Calculated properties

| formula | symmetry | system | functional | remark | result |
|---|---|---|---|---|---|
| t-tellurium | - | biaxially strained by +1.6% in the (0001) plane | PET-MAD-S 1.6+D3(BJ) (machine-learned potential) | - | strain energy 1.256 meV atom⁻¹; half-trace of the in-plane stress tensor (compression negative) 0.348 GPa |
| orthorhombic Ga3PAs2 | No. 44 | -1.5% [001] uniaxial strain | GFN1-xTB (tight binding) | - | strain energy 0.987 meV atom⁻¹; uniaxial tensile stress (negative in compression) -0.885 GPa |
| monoclinic MgZn5O6 | No. 8 | -3% uniaxial deformation along [100], cell otherwise fixed | rigid-ion Morse (force field) | - | strain energy 6.031 meV atom⁻¹; uniaxial tensile stress (negative in compression) -5.555 GPa |
| tetragonal ScInN2 | No. 123 | [100], [001] shear strain component = +3.38% | DFT (PBEsol) | - | strain energy 5.493 meV atom⁻¹; shear stress 4.369 GPa |
| trigonal WMo2 | No. 164 | biaxially strained by +3.6% in the (0001) plane | EAM (force field) | - | strain energy 60.05 meV atom⁻¹; half-trace of the in-plane stress tensor (compression negative) 16.55 GPa |
| ScInGa2O6 | Cm | +2% biaxial strain in the (001) plane | DFT (PBE) | - | strain energy 6.445 meV atom⁻¹; half-trace of the in-plane stress tensor (compression negative) 4.429 GPa |
| ferroelectric orthorhombic zirconia | - | biaxially strained by -1% in the (001) plane | rigid-ion Morse (force field) | - | strain energy 4.514 meV atom⁻¹; half-trace of the in-plane stress tensor (compression negative) -6.439 GPa |
| tetragonal Ge5Sn | No. 119 | +1.5% uniaxial deformation along [001], cell otherwise fixed | CHGNet 0.3.0 (machine-learned potential) | doubtful: it relaxed to a cell whose proportions differ from the given one's by over 8% | strain energy 1.124 meV atom⁻¹; uniaxial tensile stress (negative in compression) 0.948 GPa |
| rhombohedral NiFe | No. 166 | biaxially strained by +1.5% in the (0001) plane | SevenNet-0 (machine-learned potential) | - | strain energy 5.121 meV atom⁻¹; half-trace of the in-plane stress tensor (compression negative) 4.634 GPa |
| W2SeTe3 | - | two-dimensional structure, in-plane uniaxial ε = +3%, ⊥ shortest lattice translation | PET-OMat-S (machine-learned potential) | - | strain energy 7.696 meV atom⁻¹; σ_2D (uniaxial, tensile positive) 2.295 N/m |
| ZrTiS4 | P-3m1 | +1.8% shear strain between [0001] and [1-100] | optB88-vdW | - | strain energy 0.295 meV atom⁻¹; shear stress 0.243 GPa |
| Li2ClF | P4/mmm | +3% uniaxial strain along [100] | PET-OMAD-S (machine-learned potential) | - | strain energy 2.602 meV atom⁻¹; uniaxial tensile stress (negative in compression) 2.179 GPa |
| delafossite-type copper tantalum nitride | - | +2.4% equibiaxial strain in (0001), other strain components zero | r2SCAN meta-GGA | - | strain energy 20.04 meV atom⁻¹; half-trace of the in-plane stress tensor (compression negative) 10.56 GPa |
| BaSrP4O12 | P2/m | +1.5% shear strain between [100] and [010] | PET-OMat-S (machine-learned potential) | - | strain energy 0.920 meV atom⁻¹; shear stress 1.715 GPa |
| 2H-silicon carbide | No. 186 | +1.5% equibiaxial strain in (0001), other strain components zero | DFT (PBE) | - | strain energy 8.217 meV atom⁻¹; half-trace of the in-plane stress tensor (compression negative) 8.331 GPa |
| Hf3P2S3 | P-62m | +3.6% uniaxial strain along [11-20] | DFT (PBEsol) | doubtful | strain energy 14.16 meV atom⁻¹ |
| rhombohedral Zn2SeTe | No. 160 | +1% [0001] uniaxial strain | SevenNet-0 (machine-learned potential) | - | strain energy 0.533 meV atom⁻¹; uniaxial tensile stress (negative in compression) 0.642 GPa |
| mohite (dicopper tin trisulfide) | - | biaxially strained by -2.4% in the (001) plane | SevenNet-0 (machine-learned potential) | - | strain energy 6.900 meV atom⁻¹; half-trace of the in-plane stress tensor (compression negative) -2.283 GPa |
| tetragonal Sr2TiSnO6 | No. 87 | -1.6% [001] uniaxial strain | rigid-ion Morse (force field) | doubtful | strain energy 2.164 meV atom⁻¹; uniaxial tensile stress (negative in compression) -3.469 GPa |
| monoclinic SnSiO4 | No. 7 | +2% [010] uniaxial strain | PET-MAD-S 1.6 (machine-learned potential) | - | strain energy 0.468 meV atom⁻¹; uniaxial tensile stress (negative in compression) 0.477 GPa |
| monoclinic Sn2GeSi3N8 | No. 5 | biaxially strained by -1.6% in the (001) plane | DFT (PBE) | - | strain energy 7.744 meV atom⁻¹; half-trace of the in-plane stress tensor (compression negative) -6.522 GPa |
| hexagonal MgSc2C2 | No. 187 | biaxially strained by -0.5% in the (0001) plane | DFT (PBE) | - | strain energy 0.684 meV atom⁻¹; half-trace of the in-plane stress tensor (compression negative) -1.208 GPa |
| MnFeNi2 | Pmm2 | -3.6% uniaxial strain along [100] | MEAM (force field) | - | strain energy 11.42 meV atom⁻¹; uniaxial tensile stress (negative in compression) -9.285 GPa |
| rhombohedral ZrTi3N4 | No. 166 | biaxially strained by +3% in the (0001) plane | GFN1-xTB (tight binding) | - | strain energy 23.64 meV atom⁻¹; half-trace of the in-plane stress tensor (compression negative) 11.46 GPa |